First-principles data

When Ga3AlB2N6 (Cm) is calculated with rev-vdW-DF2, the electron effective mass is 0.35 m_0. We ran GGA-PBEsol on Pb₅Ge₇ (C2, monoclinic) and found that its E_form is 0.20 eV atom⁻¹.